Computed values

KNaSbNbO₆ (F4̄3m) was studied in mBJ, where its CBM effective mass equals 0.34 m₀.

ScGe₂SbTe₅ (P3m1) (-1% (0001) biaxial strain) was studied in PBE (remark: doubtful), where its CBM effective mass equals 0.53 m₀.

ordered Ga₀.₇₅Al₀.₂₅N (Pm) (+2.4% uniaxial deformation along [010], cell otherwise fixed) was studied in PBEsol, where its CBM effective mass equals 0.20 m₀.

ordered Zr₀.₅Hf₀.₅O₂ (P2₁/c) (at the lattice parameters of ZrTiO₄) was studied in PBEsol, where its CBM effective mass equals 0.64 m₀.

BaSrTiPbO₆ (Pmm2) (+2.4% (001) biaxial strain) was studied in PBE+rVV10L, where its CBM effective mass equals 0.45 m₀.

Sn₂PtS₆ (P3̄m1) was studied in PBE, where its CBM effective mass equals 0.41 m₀.

Within r2SCAN, PbSrTi₂O₆ (P4/mmm) (under 10 GPa) (remark: doubtful) is found to have a CBM effective mass of 0.63 m₀.

In₄Al₂As₅Sb (Cm) was studied in r2SCAN, where its CBM effective mass equals 0.05 m₀.

H₂ZrMoO₆ (R3̄) was studied in PBE, where its CBM effective mass equals 0.65 m₀.

HTaO₃ (R3̄) was studied in RPBE, where its CBM effective mass equals 0.73 m₀.

Within PBEsol+D3(BJ), ordered Ba₀.₅Sr₀.₅O (R3̄m) is found to have a CBM effective mass of 0.50 m₀.

thortveitite-type yttrium disilicate was studied in PBEsol, where its CBM effective mass equals 0.51 m₀.

Ba2TiSnO6 (P4/mmm) was studied in PBE (remark: doubtful), where its CBM effective mass equals 0.41 m₀.

Within PBE+D3(BJ), Na2Cd3Te4 (P-43m) is found to have a CBM effective mass of 0.11 m₀.

SnGe₂N₄ (Pm) was studied in PBE, where its CBM effective mass equals 0.18 m₀.

BaSrZr2O6 (Amm2) was studied in LDA, where its CBM effective mass equals 0.50 m₀.

Ca3Li3SbPAs (P-6) was studied in PBEsol, where its CBM effective mass equals 0.29 m₀.

HfSn₄S₁₀ (P3̄m1) was studied in LDA, where its CBM effective mass equals 0.47 m₀.

Al₂GaP₂As (P3m1) (-1.5% (101̄0) biaxial strain) was studied in PBE, where its CBM effective mass equals 0.35 m₀.

La₅ScO₉ (P3m1) was studied in PBE, where its CBM effective mass equals 1.77 m₀.

YSc₄GaN₆ (Cm) was studied in AM05 (remark: doubtful: the gap is so narrow that the bands may be inverted), where its CBM effective mass equals 0.21 m₀.

Within PBEsol, KLaZr₂O₆ (Amm2) (remark: doubtful) is found to have a CBM effective mass of 0.76 m₀.

Within PBEsol, YSc₂In₃N₆ (C2/m) (-0.8% strain applied along the [010] axis) (remark: doubtful: the gap is so narrow that the bands may be inverted) is found to have a CBM effective mass of 0.08 m₀.

inverse spinel zinc orthostannate (Imma) was studied in LDA, where its CBM effective mass equals 0.22 m₀. As measured, Zn2SnO4 (Fd-3m) has an electron mass of 0.23 m_e.

Within LAK, a freestanding sheet of Sc₂SSeTe is found to have a CBM effective mass of 1.07 m₀.

Within GFN1-xTB (tight binding), AlB₃N₄ (Imm2) (under 0.5 GPa) (remark: doubtful: it relaxed to a cell whose proportions differ from the given one's by over 8%) is found to have a CBM effective mass of 1.35 m₀.

ordered Mg₀.₂Cd₀.₈O (I4̄) was studied in PBE, where its CBM effective mass equals 0.09 m₀.

PbSi₅C₆ (P3m1) was studied in GFN1-xTB (tight binding), where its CBM effective mass equals 0.71 m₀.

Mg₅HgO₆ (P2/m) was studied in RPBE, where its CBM effective mass equals 0.30 m₀.

Within PBEsol, InGa₅N₆ (R3) is found to have a CBM effective mass of 0.14 m₀.

Within PBEsol, MgZn₅O₆ (P3m1) (+2% equibiaxial strain in (0001), other strain components zero) (remark: doubtful: the differences between the cells may be largely numerical noise or rounding) is found to have a CBM effective mass of 0.17 m₀.

Hf3SnO8 (I-42m) was studied in PBEsol, where its CBM effective mass equals 0.67 m₀.